- Sn<sub>2</sub>Pt<sub>9</sub>Hf in P4/mmm, neutral platinum monovacancy (site 3 of 4), 24-atom supercell, elemental reference states: r2SCAN formation energy 0.96 eV
- GaInAsSb in Cm, neutral indium antisite on the gallium site (site 1 of 3), 36-atom supercell, elemental reference states: r2SCAN+rVV10 formation energy 0.09 eV
- TaZr<sub>3</sub>Hf<sub>3</sub>N<sub>8</sub> in R-3m, neutral hafnium monovacancy, 30-atom supercell, elemental reference states: HSE06 (remark: doubtful: it includes the strain energy of another functional's geometry) formation energy 3.90 eV
- Sn<sub>2</sub>Cu<sub>3</sub>Pd<sub>4</sub> in C2/m, neutral tin antisite on the copper site (next to 8 Pd and 4 Sn), 36-atom supercell, elemental reference states: r2SCAN formation energy 0.82 eV